Relaxed structures from a DFT study of these cases:
- methoxo(methyl)bis(methylcyclopentadienyl)hafnium adsorbed on amorphous Si2N2O with 1.7 NH2, 3.4 OH and 3.4 NH per nm²
- the reaction O-H* + Hf(MeCp)2Me(OMe) → O-Hf(MeCp)2Me* + MeOH (Hf(MeCp)2Me(OMe) = methoxo(methyl)bis(methylcyclopentadienyl)hafnium) on amorphous Si2N2O with 1.7 NH2, 3.4 OH and 3.4 NH per nm²
- the reaction O-H* + Hf(MeCp)2Me(OMe) → O-Hf(MeCp)2(OMe)* + CH4 (Hf(MeCp)2Me(OMe) = methoxo(methyl)bis(methylcyclopentadienyl)hafnium) on amorphous Si2N2O with 1.7 NH2, 3.4 OH and 3.4 NH per nm²
- the reaction N-H* + Hf(MeCp)2Me(OMe) → N-Hf(MeCp)2Me* + MeOH (Hf(MeCp)2Me(OMe) = methoxo(methyl)bis(methylcyclopentadienyl)hafnium) on amorphous Si2N2O with 1.7 NH2, 3.4 OH and 3.4 NH per nm²

They can include metastable forms and reference structures, such as a clean host or a free molecule. Learned potentials proposed many of the starting structures, and made any amorphous part.

A slab (C14H44HfN38O19Si35), relaxed in r2SCAN+rVV10 with the first 43 atoms held:
151
Lattice="10.922 0 0 0.0679 10.7905 0 0 0 35" pbc="T T F"
H 0.708 9.594 6
H 10.115 7.177 6.79
N 0.896 10.101 6.853
H 7.608 5.787 6.981
H 4.85 7.588 7.139
H 3.106 3.447 7.18
H 0.412 4.178 7.15
H 6.426 8.573 7.28
H 3.903 5.499 7.486
H 7.761 3.693 7.649
O 9.733 1.228 7.785
H 4.053 0.94 7.923
N 7.094 8.241 7.956
Si 10.594 10.637 7.956
N 2.712 3.195 8.079
Si 4.576 6.609 8.206
Si 7.427 6.565 8.23
Si 10.137 7.73 8.165
N 9.49 9.339 8.226
N 7.232 0.273 8.261
Si 1.631 9.395 8.302
H 3.095 9.39 8.338
N 7.762 3.068 8.436
Si 1.142 3.917 8.402
H 6.286 0.528 8.525
Si 8.35 1.5 8.583
N 0.922 7.84 8.628
Si 3.59 1.934 8.909
Si 7.85 9.495 8.861
N 6.018 6.035 9.082
N 8.939 6.819 9.06
N 0.775 10.541 9.269
N 3.588 7.161 9.469
O 0.424 2.97 9.571
N 1.164 5.246 9.554
Si 1.85 6.815 9.665
O 4.874 2.335 9.835
O 2.588 1.441 10.069
Si 8.107 3.356 10.133
N 8.503 1.684 10.304
N 9.365 4.446 10.44
Si 9.002 6.091 10.548
Si 0.161 4.258 10.594
Si 1.458 0.438 10.608
N 7.659 9.656 10.611
Si 6.163 5.467 10.73
N 6.687 3.829 10.955
Si 3.831 7.176 11.19
Si 7.766 0.536 11.258
Si 5.568 2.563 11.289
O 10.331 6.617 11.291
N 2.101 7.259 11.347
O 2.447 10.035 11.277
N 7.524 6.31 11.392
O 4.796 5.891 11.499
N 0.426 1.039 11.879
N 6.262 1.103 11.964
Si 1.809 8.78 12.079
N 0.137 9.109 12.103
O 4.383 8.369 12.152
O 4.596 3.357 12.298
N 0.428 4.022 12.313
Si 7.959 9.206 12.318
N 8.798 10.724 12.54
Si 10.425 7.635 12.563
Si 10.465 10.62 12.69
Si 0.831 2.419 12.853
Si 8.003 6.402 13.037
N 8.824 7.913 12.993
N 2.446 2.212 13.316
N 6.626 9.335 13.403
Si 5.918 0.186 13.457
Si 3.673 3.361 13.596
Si 10.748 5.058 13.707
N 0.372 6.723 13.698
N 2.311 8.674 13.732
Si 3.986 8.972 13.673
N 8.984 5.14 13.753
N 4.305 10.68 13.781
O 3.166 4.808 14.091
O 10.869 2.173 14.229
N 6.884 6.449 14.305
O 10.725 10.505 14.328
Si 3.232 1.13 14.433
O 6.598 1.033 14.688
Si 6.45 8.098 14.689
Si 1.378 7.651 14.784
N 4.354 2.421 14.886
O 6.719 3.764 14.945
Si 7.736 5.039 15.003
N 4.785 8.194 14.961
N 0.609 4.563 15.148
Si 0.31 0.943 15.237
Si 6 2.37 15.41
H 4.267 7.413 15.362
H 10.916 9.209 15.4
N 1.986 0.746 15.548
Si 2.243 5.004 15.457
H 0.279 3.737 15.62
N 2.353 6.665 15.78
O 0.454 8.479 15.852
H 8.261 8.531 15.927
O 7.303 8.566 16.015
H 2.215 0.217 16.383
H 3.346 3.351 16.398
N 8.427 5.11 16.537
H 9.512 1.173 16.645
O 10.469 1.071 16.657
O 2.822 4.117 16.693
H 9.252 5.669 16.694
H 2.337 6.914 16.774
H 3.296 9.266 16.851
N 6.266 2.188 17.08
H 7.899 4.965 17.383
H 5.972 1.328 17.526
H 4.778 5.386 17.491
H 5.867 9.451 17.525
H 6.107 2.97 17.699
H 6.674 7.285 17.8
C 3.662 9.596 17.813
H 0.941 9.413 18.174
C 5.032 9.662 18.176
H 0.352 6.837 18.299
C 5.19 5.74 18.427
H 1.203 5.288 18.512
C 6.167 6.755 18.592
O 2.354 6.987 18.728
H 0.958 0.239 18.871
C 1.132 6.32 18.871
C 2.869 9.938 18.938
C 1.378 10.001 18.982
H 3.177 4.009 19.101
Hf 4.013 7.724 19.432
C 5.091 10.031 19.539
C 4.767 5.302 19.708
H 0.833 6.3 19.926
H 0.993 9.621 19.931
C 3.762 4.234 19.992
C 6.352 6.949 19.981
C 3.763 10.193 20.006
H 5.989 10.152 20.128
H 4.255 3.311 20.314
H 7.028 7.656 20.439
C 5.487 6.062 20.663
H 3.078 4.527 20.791
H 3.474 10.463 21.01
C 3.202 7.715 21.528
H 2.279 8.303 21.568
H 5.387 5.974 21.734
H 2.949 6.692 21.828
H 3.872 8.116 22.296

A slab (C14H44HfN38O19Si35), relaxed in r2SCAN+rVV10 with the first 43 atoms held:
151
Lattice="10.922 0 0 0.0679 10.7905 0 0 0 35" pbc="T T F"
H 0.708 9.594 6
H 10.115 7.177 6.79
N 0.896 10.101 6.853
H 7.608 5.787 6.981
H 4.85 7.588 7.139
H 3.106 3.447 7.18
H 0.412 4.178 7.15
H 6.426 8.573 7.28
H 3.903 5.499 7.486
H 7.761 3.693 7.649
O 9.733 1.228 7.785
H 4.053 0.94 7.923
N 7.094 8.241 7.956
Si 10.594 10.637 7.956
N 2.712 3.195 8.079
Si 4.576 6.609 8.206
Si 7.427 6.565 8.23
Si 10.137 7.73 8.165
N 9.49 9.339 8.226
N 7.232 0.273 8.261
Si 1.631 9.395 8.302
H 3.095 9.39 8.338
N 7.762 3.068 8.436
Si 1.142 3.917 8.402
H 6.286 0.528 8.525
Si 8.35 1.5 8.583
N 0.922 7.84 8.628
Si 3.59 1.934 8.909
Si 7.85 9.495 8.861
N 6.018 6.035 9.082
N 8.939 6.819 9.06
N 0.775 10.541 9.269
N 3.588 7.161 9.469
O 0.424 2.97 9.571
N 1.164 5.246 9.554
Si 1.85 6.815 9.665
O 4.874 2.335 9.835
O 2.588 1.441 10.069
Si 8.107 3.356 10.133
N 8.503 1.684 10.304
N 9.365 4.446 10.44
Si 9.002 6.091 10.548
Si 0.161 4.258 10.594
Si 1.458 0.439 10.608
N 7.654 9.658 10.615
Si 6.159 5.465 10.727
N 6.686 3.828 10.954
Si 3.832 7.179 11.19
Si 7.765 0.537 11.258
Si 5.567 2.564 11.29
O 10.332 6.609 11.296
N 2.102 7.258 11.348
O 2.445 10.035 11.277
N 7.521 6.308 11.381
O 4.796 5.894 11.498
N 0.426 1.041 11.879
N 6.264 1.108 11.97
O 4.385 8.375 12.15
Si 1.804 8.78 12.076
N 0.131 9.107 12.085
O 4.597 3.362 12.296
N 0.423 4.021 12.318
Si 7.955 9.213 12.328
N 8.798 10.729 12.541
Si 10.417 7.639 12.561
Si 10.466 10.617 12.683
Si 0.83 2.416 12.858
Si 7.991 6.403 13.022
N 8.814 7.909 12.979
N 2.448 2.22 13.319
N 6.63 9.346 13.427
Si 5.921 0.196 13.468
Si 3.672 3.37 13.593
N 8.977 5.145 13.749
Si 10.742 5.07 13.703
N 0.361 6.737 13.705
N 2.307 8.68 13.729
Si 3.983 8.983 13.669
N 4.306 10.691 13.779
O 3.156 4.816 14.085
O 10.883 2.16 14.244
N 6.852 6.438 14.272
O 10.74 10.485 14.311
Si 3.237 1.14 14.435
O 6.598 1.048 14.698
Si 6.449 8.09 14.695
Si 1.374 7.665 14.786
N 4.359 2.438 14.886
O 6.75 3.774 15.011
Si 7.731 5.075 15
N 4.782 8.21 14.956
Si 0.318 0.908 15.234
N 0.587 4.575 15.158
Si 5.999 2.379 15.431
H 4.259 7.445 15.381
H 0.333 3.671 15.525
Si 2.233 5.013 15.451
H 10.821 9.135 15.478
N 1.997 0.747 15.552
N 2.35 6.671 15.779
O 0.475 8.473 15.889
O 7.356 8.47 16.009
H 8.001 7.789 16.244
H 2.23 0.202 16.376
H 3.348 3.36 16.381
N 8.416 5.412 16.517
H 9.506 0.955 16.635
H 9.426 5.43 16.574
O 10.467 1.013 16.651
O 2.807 4.113 16.679
H 2.302 6.905 16.776
H 3.165 9.205 16.865
N 6.237 2.177 17.102
H 7.999 5.098 17.381
H 5.942 1.31 17.534
H 4.76 5.389 17.519
H 5.753 9.381 17.48
H 6.065 2.951 17.728
C 3.557 9.547 17.813
H 6.619 7.303 17.909
C 4.934 9.611 18.145
H 0.844 9.388 18.23
H 0.291 6.822 18.268
H 1.123 5.26 18.474
C 5.143 5.732 18.473
C 6.106 6.751 18.68
O 2.284 6.942 18.75
H 0.884 0.219 18.909
C 1.052 6.287 18.85
C 2.79 9.909 18.949
C 1.3 9.979 19.024
H 3.107 3.992 19.082
Hf 3.927 7.7 19.459
C 5.025 10.001 19.5
C 4.689 5.273 19.736
H 0.727 6.25 19.896
C 3.684 4.195 19.982
H 0.933 9.611 19.984
C 3.708 10.177 19.993
C 6.249 6.932 20.074
H 5.936 10.127 20.067
H 4.176 3.265 20.284
H 6.904 7.639 20.561
C 5.374 6.027 20.72
H 2.994 4.467 20.784
H 3.443 10.465 20.999
C 3.107 7.723 21.551
H 2.196 8.329 21.589
H 5.243 5.926 21.786
H 2.833 6.706 21.855
H 3.785 8.113 22.318

A slab (C14H44HfN38O19Si35), relaxed in r2SCAN+rVV10 with the first 43 atoms held:
151
Lattice="10.922 0 0 0.0679 10.7905 0 0 0 35" pbc="T T F"
H 0.708 9.594 6
H 10.115 7.177 6.79
N 0.896 10.101 6.853
H 7.608 5.787 6.981
H 4.85 7.588 7.139
H 3.106 3.447 7.18
H 0.412 4.178 7.15
H 6.426 8.573 7.28
H 3.903 5.499 7.486
H 7.761 3.693 7.649
O 9.733 1.228 7.785
H 4.053 0.94 7.923
N 7.094 8.241 7.956
Si 10.594 10.637 7.956
N 2.712 3.195 8.079
Si 4.576 6.609 8.206
Si 7.427 6.565 8.23
Si 10.137 7.73 8.165
N 9.49 9.339 8.226
N 7.232 0.273 8.261
Si 1.631 9.395 8.302
H 3.095 9.39 8.338
N 7.762 3.068 8.436
Si 1.142 3.917 8.402
H 6.286 0.528 8.525
Si 8.35 1.5 8.583
N 0.922 7.84 8.628
Si 3.59 1.934 8.909
Si 7.85 9.495 8.861
N 6.018 6.035 9.082
N 8.939 6.819 9.06
N 0.775 10.541 9.269
N 3.588 7.161 9.469
O 0.424 2.97 9.571
N 1.164 5.246 9.554
Si 1.85 6.815 9.665
O 4.874 2.335 9.835
O 2.588 1.441 10.069
Si 8.107 3.356 10.133
N 8.503 1.684 10.304
N 9.365 4.446 10.44
Si 9.002 6.091 10.548
Si 0.161 4.258 10.594
Si 1.458 0.439 10.609
N 7.653 9.654 10.607
Si 6.164 5.466 10.73
N 6.687 3.828 10.953
Si 7.766 0.534 11.25
Si 3.832 7.169 11.187
Si 5.569 2.565 11.288
O 10.335 6.608 11.294
N 2.101 7.253 11.347
O 2.45 10.032 11.269
N 7.524 6.306 11.396
O 4.792 5.881 11.496
N 0.432 1.037 11.888
N 6.264 1.103 11.954
O 4.393 8.363 12.139
Si 1.807 8.778 12.067
N 0.137 9.107 12.084
O 4.608 3.352 12.314
N 0.421 4.022 12.322
Si 7.959 9.206 12.313
N 8.795 10.724 12.529
Si 10.425 7.638 12.557
Si 10.462 10.613 12.686
Si 0.83 2.418 12.865
Si 8.005 6.415 13.042
N 8.825 7.916 12.976
N 2.451 2.23 13.322
Si 5.919 0.177 13.432
N 6.625 9.331 13.398
Si 3.681 3.364 13.61
Si 10.746 5.07 13.718
N 0.367 6.739 13.708
N 2.318 8.669 13.717
Si 3.991 8.971 13.654
N 4.307 10.68 13.737
N 8.988 5.163 13.774
O 3.193 4.813 14.123
O 10.894 2.153 14.253
N 6.87 6.45 14.301
O 10.694 10.474 14.319
Si 3.236 1.114 14.401
O 6.596 0.997 14.684
Si 6.451 8.098 14.694
O 6.791 3.683 14.79
Si 1.386 7.665 14.774
N 4.352 2.407 14.9
Si 7.7 5.024 14.976
N 4.78 8.211 14.954
Si 0.312 0.893 15.229
N 0.617 4.561 15.151
Si 6.006 2.37 15.359
H 4.256 7.454 15.388
N 2.001 0.639 15.477
Si 2.247 4.999 15.471
H 10.834 9.122 15.47
H 0.291 3.71 15.582
N 2.355 6.669 15.785
O 0.525 8.498 15.893
O 7.394 8.52 15.972
H 7.496 9.473 16.07
H 2.269 10.684 16.136
H 3.429 3.435 16.458
O 10.441 1.073 16.615
N 8.21 5.066 16.586
O 2.803 4.128 16.73
H 2.212 6.906 16.76
H 8.728 5.866 16.918
N 6.169 2.378 17.061
H 7.581 4.705 17.289
H 10.8 0.658 17.438
H 7.101 2.235 17.428
H 5.509 1.81 17.579
H 9.722 9.614 17.727
H 3.055 1.508 17.794
H 3.671 10.635 18.107
H 0.834 3.052 18.189
H 1.888 8.409 18.339
C 3.303 0.788 18.579
H 9.29 1.919 18.569
C 10.217 9.557 18.698
H 3.521 7.949 18.826
H 10.657 8.56 18.787
O 0.278 10.566 18.797
H 4.176 1.169 19.122
C 2.489 8.027 19.171
C 0.882 2.859 19.251
H 2.132 7.021 19.405
H 9.461 9.684 19.481
C 9.335 2.167 19.629
H 2.995 3.37 19.711
H 8.741 3.073 19.786
Hf 1.576 0.54 20.015
C 10.745 2.4 20.063
C 2.036 3.023 20.061
H 8.865 1.363 20.199
C 2.4 8.924 20.366
H 4.422 9.831 20.43
C 3.433 9.76 20.853
H 0.312 8.652 21.091
C 1.271 9.136 21.197
C 0.342 2.223 21.37
C 1.703 2.639 21.374
C 2.947 10.491 21.961
H 10.696 1.893 22.229
H 2.359 2.653 22.23
C 1.601 10.102 22.174
H 3.441 0.408 22.55
H 0.95 10.461 22.956

A slab (C14H44HfN38O19Si35), relaxed in r2SCAN+rVV10 with the first 43 atoms held:
151
Lattice="10.922 0 0 0.0679 10.7905 0 0 0 35" pbc="T T F"
H 0.708 9.594 6
H 10.115 7.177 6.79
N 0.896 10.101 6.853
H 7.608 5.787 6.981
H 4.85 7.588 7.139
H 3.106 3.447 7.18
H 0.412 4.178 7.15
H 6.426 8.573 7.28
H 3.903 5.499 7.486
H 7.761 3.693 7.649
O 9.733 1.228 7.785
H 4.053 0.94 7.923
N 7.094 8.241 7.956
Si 10.594 10.637 7.956
N 2.712 3.195 8.079
Si 4.576 6.609 8.206
Si 7.427 6.565 8.23
Si 10.137 7.73 8.165
N 9.49 9.339 8.226
N 7.232 0.273 8.261
Si 1.631 9.395 8.302
H 3.095 9.39 8.338
N 7.762 3.068 8.436
Si 1.142 3.917 8.402
H 6.286 0.528 8.525
Si 8.35 1.5 8.583
N 0.922 7.84 8.628
Si 3.59 1.934 8.909
Si 7.85 9.495 8.861
N 6.018 6.035 9.082
N 8.939 6.819 9.06
N 0.775 10.541 9.269
N 3.588 7.161 9.469
O 0.424 2.97 9.571
N 1.164 5.246 9.554
Si 1.85 6.815 9.665
O 4.874 2.335 9.835
O 2.588 1.441 10.069
Si 8.107 3.356 10.133
N 8.503 1.684 10.304
N 9.365 4.446 10.44
Si 9.002 6.091 10.548
Si 0.161 4.258 10.594
Si 1.457 0.442 10.607
N 7.651 9.662 10.616
Si 6.164 5.47 10.731
N 6.685 3.83 10.955
Si 3.835 7.183 11.184
Si 7.765 0.541 11.26
Si 5.565 2.566 11.292
O 10.34 6.607 11.284
N 2.103 7.258 11.346
O 2.451 10.04 11.27
N 7.524 6.314 11.39
O 4.8 5.902 11.504
N 0.431 1.043 11.882
N 6.266 1.112 11.984
O 4.384 8.396 12.121
Si 1.804 8.784 12.061
N 0.134 9.111 12.059
O 4.586 3.364 12.292
N 0.429 4.017 12.319
Si 7.961 9.216 12.327
Si 10.429 7.642 12.541
N 8.8 10.734 12.54
Si 10.468 10.614 12.676
Si 0.832 2.415 12.869
Si 8.013 6.424 13.031
N 8.834 7.922 12.969
N 2.45 2.221 13.336
N 6.646 9.338 13.438
Si 5.929 0.181 13.474
Si 3.678 3.368 13.601
Si 3.977 8.974 13.647
Si 10.75 5.073 13.701
N 8.995 5.157 13.732
N 0.366 6.742 13.694
N 2.301 8.682 13.715
N 4.316 10.676 13.787
O 3.187 4.82 14.11
O 10.894 2.14 14.259
N 6.907 6.468 14.312
O 10.738 10.461 14.301
Si 3.244 1.127 14.435
O 6.597 1.01 14.729
Si 6.438 8.106 14.724
O 6.774 3.735 14.767
Si 1.366 7.674 14.771
N 4.372 2.425 14.884
N 4.754 8.138 14.896
Si 7.723 5.047 14.96
N 0.614 4.561 15.14
Si 0.331 0.872 15.229
Si 6.032 2.408 15.348
H 4.239 7.337 15.255
N 2.009 0.698 15.541
H 0.317 3.688 15.546
Si 2.244 5.005 15.461
H 10.765 9.078 15.53
N 2.336 6.674 15.782
O 0.488 8.463 15.906
O 7.247 8.586 16.053
H 2.232 0.043 16.286
H 3.335 3.378 16.469
H 9.521 0.878 16.616
N 8.189 5.12 16.585
O 10.48 0.956 16.652
O 2.826 4.164 16.726
H 2.126 6.89 16.751
H 8.861 5.821 16.864
H 6.911 8.25 16.911
H 5.165 10.676 16.887
N 6.389 2.411 17.023
H 5.609 6.288 16.964
H 3.667 8.512 16.985
H 8.335 4.253 17.081
H 6.216 3.277 17.517
H 6.063 1.635 17.577
C 3.647 9.294 17.726
H 8.564 9.68 17.75
C 4.452 10.462 17.675
C 5.397 6.515 18.015
H 4.311 6.594 18.134
O 6.076 7.686 18.42
H 5.741 5.665 18.613
H 8.964 8.231 18.661
H 0.894 8.566 18.657
C 8.852 9.313 18.736
C 4.072 0.452 18.814
C 2.859 9.333 18.893
H 9.829 9.741 18.975
H 4.492 1.411 19.079
H 2.083 7.331 19.056
H 7.181 0.935 19.173
C 1.786 8.363 19.255
Hf 5.371 9.166 19.551
C 3.191 10.532 19.58
C 7.86 9.683 19.786
C 7.08 0.115 19.868
H 1.521 8.431 20.311
H 2.694 0.065 20.517
H 3.741 7.079 20.506
C 7.485 8.91 20.907
C 4.395 7.785 21.027
C 6.306 0.109 21.059
H 7.816 7.901 21.106
H 5.663 0.904 21.407
H 5.161 7.198 21.542
C 6.58 9.661 21.697
H 3.786 8.268 21.799
H 6.115 9.333 22.613

A slab (C14H44HfN38O19Si35), relaxed in r2SCAN+rVV10 with the first 43 atoms held:
151
Lattice="10.922 0 0 0.0679 10.7905 0 0 0 35" pbc="T T F"
H 0.708 9.594 6
H 10.115 7.177 6.79
N 0.896 10.101 6.853
H 7.608 5.787 6.981
H 4.85 7.588 7.139
H 3.106 3.447 7.18
H 0.412 4.178 7.15
H 6.426 8.573 7.28
H 3.903 5.499 7.486
H 7.761 3.693 7.649
O 9.733 1.228 7.785
H 4.053 0.94 7.923
N 7.094 8.241 7.956
Si 10.594 10.637 7.956
N 2.712 3.195 8.079
Si 4.576 6.609 8.206
Si 7.427 6.565 8.23
Si 10.137 7.73 8.165
N 9.49 9.339 8.226
N 7.232 0.273 8.261
Si 1.631 9.395 8.302
H 3.095 9.39 8.338
N 7.762 3.068 8.436
Si 1.142 3.917 8.402
H 6.286 0.528 8.525
Si 8.35 1.5 8.583
N 0.922 7.84 8.628
Si 3.59 1.934 8.909
Si 7.85 9.495 8.861
N 6.018 6.035 9.082
N 8.939 6.819 9.06
N 0.775 10.541 9.269
N 3.588 7.161 9.469
O 0.424 2.97 9.571
N 1.164 5.246 9.554
Si 1.85 6.815 9.665
O 4.874 2.335 9.835
O 2.588 1.441 10.069
Si 8.107 3.356 10.133
N 8.503 1.684 10.304
N 9.365 4.446 10.44
Si 9.002 6.091 10.548
Si 0.161 4.258 10.594
Si 1.456 0.443 10.607
N 7.654 9.659 10.617
Si 6.161 5.467 10.728
N 6.687 3.829 10.954
Si 3.833 7.183 11.187
Si 7.766 0.538 11.259
Si 5.568 2.565 11.288
O 10.335 6.606 11.294
N 2.102 7.258 11.347
O 2.445 10.038 11.272
N 7.523 6.308 11.384
O 4.798 5.899 11.5
N 0.425 1.043 11.88
N 6.267 1.111 11.974
O 4.386 8.387 12.134
Si 1.8 8.783 12.066
N 0.128 9.108 12.072
O 4.594 3.368 12.287
N 0.417 4.02 12.323
Si 7.957 9.215 12.333
N 8.798 10.732 12.543
Si 10.418 7.641 12.554
Si 10.466 10.615 12.681
Si 0.827 2.416 12.865
Si 7.994 6.409 13.027
N 8.818 7.912 12.976
N 2.449 2.223 13.312
N 6.638 9.348 13.441
Si 5.928 0.196 13.471
Si 3.671 3.375 13.585
Si 10.742 5.073 13.708
N 0.362 6.742 13.704
N 2.302 8.689 13.718
Si 3.98 8.987 13.654
N 8.979 5.156 13.763
N 4.313 10.692 13.774
O 3.158 4.82 14.08
O 10.895 2.149 14.26
N 6.852 6.444 14.272
O 10.747 10.472 14.306
Si 3.243 1.141 14.422
O 6.603 1.047 14.705
Si 6.44 8.09 14.706
Si 1.373 7.676 14.775
N 4.361 2.442 14.874
N 4.765 8.191 14.927
O 6.752 3.772 14.988
Si 7.717 5.082 15.001
Si 0.337 0.886 15.235
N 0.598 4.576 15.157
H 4.245 7.417 15.336
Si 5.998 2.385 15.416
Si 2.242 5.01 15.45
N 2.017 0.728 15.538
H 0.331 3.682 15.539
H 10.795 9.108 15.514
N 2.353 6.675 15.765
O 0.488 8.469 15.903
O 7.326 8.478 16.026
H 2.261 0.177 16.356
H 3.369 3.376 16.394
H 7.732 7.711 16.454
N 8.332 5.397 16.556
H 9.328 5.555 16.636
H 9.545 0.886 16.656
O 10.504 0.957 16.665
O 2.827 4.13 16.684
H 2.33 6.937 16.744
H 4.394 9.13 17.016
N 6.229 2.199 17.094
H 7.984 4.893 17.357
H 5.977 1.31 17.505
H 4.458 6.466 17.544
H 5.933 2.948 17.705
H 1.801 9.469 17.703
C 4.025 9.557 17.939
H 6.749 9.799 18.062
H 0.772 7.283 18.286
C 2.665 9.743 18.295
H 5.799 7.257 18.37
C 4.846 6.743 18.53
H 2.446 5.197 18.691
C 4.839 10.018 19.007
H 5.058 5.806 19.059
C 6.335 9.974 19.056
C 1.241 7 19.219
C 2.114 5.908 19.434
H 6.677 0.117 19.451
C 2.634 10.321 19.589
H 6.697 9.169 19.702
Hf 3.499 7.999 19.852
C 3.97 10.493 20.017
H 1.75 10.611 20.135
C 1.078 7.67 20.455
H 0.467 8.543 20.627
H 4.009 4.385 20.738
C 2.484 5.887 20.803
H 4.209 0.106 20.972
C 1.837 6.979 21.428
O 4.685 7.945 21.377
C 3.372 4.887 21.467
H 2.782 4.118 21.973
H 5.85 9.503 22.073
H 4.014 5.363 22.21
H 6.542 7.877 22.231
C 5.609 8.451 22.28
H 1.941 7.257 22.467
H 5.227 8.387 23.306

A slab (C14H44HfN38O19Si35), relaxed in r2SCAN+rVV10 with the first 43 atoms held:
151
Lattice="10.922 0 0 0.0679 10.7905 0 0 0 35" pbc="T T F"
H 0.708 9.594 6
H 10.115 7.177 6.79
N 0.896 10.101 6.853
H 7.608 5.787 6.981
H 4.85 7.588 7.139
H 3.106 3.447 7.18
H 0.412 4.178 7.15
H 6.426 8.573 7.28
H 3.903 5.499 7.486
H 7.761 3.693 7.649
O 9.733 1.228 7.785
H 4.053 0.94 7.923
N 7.094 8.241 7.956
Si 10.594 10.637 7.956
N 2.712 3.195 8.079
Si 4.576 6.609 8.206
Si 7.427 6.565 8.23
Si 10.137 7.73 8.165
N 9.49 9.339 8.226
N 7.232 0.273 8.261
Si 1.631 9.395 8.302
H 3.095 9.39 8.338
N 7.762 3.068 8.436
Si 1.142 3.917 8.402
H 6.286 0.528 8.525
Si 8.35 1.5 8.583
N 0.922 7.84 8.628
Si 3.59 1.934 8.909
Si 7.85 9.495 8.861
N 6.018 6.035 9.082
N 8.939 6.819 9.06
N 0.775 10.541 9.269
N 3.588 7.161 9.469
O 0.424 2.97 9.571
N 1.164 5.246 9.554
Si 1.85 6.815 9.665
O 4.874 2.335 9.835
O 2.588 1.441 10.069
Si 8.107 3.356 10.133
N 8.503 1.684 10.304
N 9.365 4.446 10.44
Si 9.002 6.091 10.548
Si 0.161 4.258 10.594
Si 1.458 0.439 10.608
N 7.654 9.658 10.615
Si 6.159 5.465 10.727
N 6.686 3.828 10.955
Si 3.832 7.18 11.19
Si 7.765 0.538 11.258
Si 5.567 2.563 11.29
O 10.332 6.609 11.296
N 2.102 7.259 11.348
O 2.446 10.035 11.276
N 7.521 6.308 11.381
O 4.795 5.893 11.497
N 0.426 1.042 11.878
N 6.265 1.108 11.971
O 4.386 8.376 12.149
Si 1.803 8.78 12.076
N 0.131 9.107 12.084
O 4.596 3.362 12.296
N 0.424 4.021 12.318
Si 7.955 9.213 12.329
N 8.798 10.729 12.541
Si 10.417 7.64 12.56
Si 10.466 10.617 12.682
Si 0.83 2.417 12.858
Si 7.992 6.403 13.023
N 8.814 7.909 12.98
N 2.447 2.22 13.32
N 6.63 9.346 13.428
Si 5.921 0.196 13.469
Si 3.672 3.371 13.594
N 8.977 5.145 13.749
Si 10.743 5.071 13.702
N 0.361 6.738 13.705
N 2.307 8.682 13.728
Si 3.983 8.983 13.669
N 4.306 10.692 13.78
O 3.157 4.816 14.085
O 10.883 2.162 14.245
N 6.852 6.437 14.272
O 10.739 10.486 14.31
Si 3.237 1.14 14.435
O 6.598 1.048 14.699
Si 6.448 8.088 14.696
Si 1.373 7.667 14.786
N 4.359 2.438 14.887
O 6.752 3.773 15.013
Si 7.731 5.075 14.999
N 4.781 8.209 14.956
Si 0.318 0.909 15.234
N 0.588 4.576 15.158
Si 5.999 2.379 15.432
H 4.257 7.444 15.379
H 0.336 3.671 15.523
Si 2.234 5.015 15.451
H 10.822 9.138 15.476
N 1.996 0.748 15.552
N 2.351 6.673 15.778
O 0.475 8.476 15.888
O 7.354 8.465 16.012
H 8.001 7.783 16.241
H 2.228 0.204 16.376
H 3.345 3.362 16.386
N 8.418 5.413 16.517
H 9.506 0.956 16.634
H 9.429 5.421 16.573
O 10.466 1.013 16.65
O 2.807 4.119 16.681
H 2.309 6.91 16.774
H 3.206 9.229 16.87
N 6.236 2.178 17.104
H 7.999 5.097 17.38
H 5.938 1.314 17.538
H 4.775 5.4 17.514
H 5.792 9.377 17.499
H 6.071 2.955 17.728
C 3.595 9.563 17.821
H 6.649 7.293 17.938
H 0.879 9.44 18.214
C 4.971 9.61 18.161
H 0.294 6.911 18.261
H 1.073 5.322 18.46
C 5.149 5.734 18.474
C 6.121 6.742 18.699
O 2.292 6.963 18.736
C 1.038 6.351 18.84
H 0.931 0.259 18.92
C 2.826 9.929 18.954
C 1.336 10.015 19.02
H 3.028 4.072 19.083
Hf 3.938 7.705 19.458
C 5.058 9.995 19.518
C 4.676 5.272 19.73
H 0.717 6.32 19.887
C 3.662 4.199 19.959
H 0.958 9.635 19.972
C 3.741 10.183 20.005
C 6.249 6.913 20.096
H 5.968 10.108 20.09
H 4.149 3.239 20.159
H 6.903 7.613 20.594
C 5.356 6.013 20.725
H 3.03 4.425 20.821
H 3.473 10.47 21.01
C 3.097 7.728 21.542
H 2.192 8.345 21.573
H 5.211 5.907 21.789
H 2.805 6.711 21.83
H 3.768 8.101 22.322
